r²SCAN predicts that intermetallic La4Ir3Ga (Pmm2) has a Drude plasma energy ħΩ_p of 3.11 eV, a r.m.s. Fermi speed of 4.27 ×10⁵ m/s, a resistivity–mean free path product (ρλ) of 23.2 ×10⁻¹⁶ Ω m², a smallest principal plasma frequency of 2.14 eV, a highest plasma frequency ω_p in any direction of 3.50 eV and an electrical resistivity times electron mean free path (ρ·λ) for transport along the best axis of 18.9 ×10⁻¹⁶ Ω m².

r²SCAN gives Sr3LaMg8 (R3m) an imaginary part of the interband dielectric function at 3 eV of 7.7 and an imaginary part of the interband dielectric function at 5 eV of 2.6.

r²SCAN gives LaRhPN (P4/nmm) a ΔE_f of -1.4 eV/atom.

r²SCAN gives Ba3MgRu2O9 (barium magnesium ruthenium oxide) (P-3m1) a m_e* in the ab plane of 2.0 m₀ and an electron mass parallel to the c-axis of 4.4 m₀.